First-principles data

According to rSCAN, NbRh (P4/mmm) has a formation energy per atom of -0.46 eV/atom.
According to optB88-vdW, Ti2Pd3AlCl2 (I-4m2) (remark: doubtful: it includes the strain energy of another functional's geometry) has a formation energy per atom of -0.80 eV/atom.
According to SevenNet-0 (machine-learned potential), Cd2HgZnTe4 (P3m1) has a formation energy per atom of -0.40 eV/atom.
According to PBE+rVV10L, cubic lead hafnate (Pm-3m) (Pmmm initial structure) has a formation energy per atom of -2.63 eV/atom.
At the DFT-LDA level, WCrO6 (P4/nmm) (remark: doubtful: it includes the strain energy of another functional's geometry) shows a formation energy per atom of -2.03 eV/atom.
According to PET-MAD-S 1.6 (machine-learned potential), 1T-palladium diselenide (remark: doubtful: it includes the strain energy of another functional's geometry) has a formation energy per atom of -0.30 eV/atom.
According to DFT (PBE), Pd5CaSe (P4/mmm) (remark: doubtful: it includes the strain energy of another functional's geometry) has a formation energy per atom of -0.39 eV/atom.
According to r2SCAN meta-GGA, TiWO5 (Pmm2) (remark: doubtful: it includes the strain energy of another functional's geometry) has a formation energy per atom of -2.59 eV/atom.
At the rev-vdW-DF2 level, tungsten sulfoselenide (P-6m2) shows a formation energy per atom of -0.76 eV/atom.
At the PET-OMat-S (machine-learned potential) level, MnFe2Co9 (P4/mmm) shows a formation energy per atom of 0.03 eV/atom.
According to DFT (PBE), BaZrGe2O7 (Imma) (remark: doubtful: it includes the strain energy of another functional's geometry) has a formation energy per atom of -2.21 eV/atom.
At the PBE+D3 level, Sr2Hg4TlIn (R-3m) shows a formation energy per atom of -0.44 eV/atom.
At the DFT (PBEsol) level, an atomically thin sheet of Zr2S3Se shows a formation energy per atom of -1.52 eV/atom.
As measured, Bi2SeTe2 (R-3m) has a formation enthalpy of -112 kJ/mol. At the MACE-MPA-0+D3(BJ) (machine-learned potential) level, Bi2SeTe2 (R3m) shows a formation energy per atom of -0.30 eV/atom.
At the DFT (PBEsol) level, RuNiSi2 (P21) shows a formation energy per atom of -0.69 eV/atom.
According to DFT-LDA, HfMoN2 (P-3m1) has a formation energy per atom of -1.25 eV/atom.